1. fcc Co, spins alternating (111) planes: DFT-PBE (remark: doubtful: it includes the strain energy of another functional's geometry) relative energy (reference: run with ferromagnetic initial moments) 181.8 meV per Co atom
2. LiSr2CoN2 (P42/mnm), no spin: DFT (LDA) (remark: doubtful: it includes the strain energy of another functional's geometry) relative energy (reference: run with ferromagnetic initial moments) 299.7 meV per Co atom
3. LaYCo4P4 (#12), no spin: r2SCAN+rVV10 (remark: doubtful: it includes the strain energy of another functional's geometry) relative energy (reference: run with ferromagnetic initial moments) 196.7 meV per Co atom
4. Co3Pd2 (I4/mmm), no spin: DFT-PBEsol (remark: doubtful) relative energy (reference: run with ferromagnetic initial moments) 314.0 meV per Co atom